Crystal  Space group  Case  Method  Result
(100)-oriented GaSiTh surface  I-4m2, tetragonal  4.2 Å film  r²SCAN  mean nearest-neighbour distance 2.625 angstrom; extent of the slab's atomic coordinates along the surface normal 2.896 angstrom; minimum interatomic distance 2.398 angstrom
Co<sub>6</sub>TaW  P-6m2, hexagonal  Ni at the Co position (site 2 of 2), under +0.75% of biaxial strain in the (0001) plane, 8.33% Ni  PBE  near-Fermi-level density of states (DOS, window half-width ≈ 0.4 eV) 0.867 states/eV per atom